DFT results

When NbTiN₂ [P4/mmm] is calculated with DFT (PBEsol), the volume is 9.9 Å³/atom.